Calculated properties

Within DFT-HSE06, a hole-induced peroxide defect (self-trapped holes, net charge +2) in underdense amorphous InGaZnO4 (4.75 g/cm³) (mean across valence-band-edge sites) (remark: a learned potential made the glass; not checked against measurements, and a related check on crystals missed) is found to have an Ec − ε(2+/0) of 1.92 eV and an ε(2+/0) − Ev of 0.69 eV.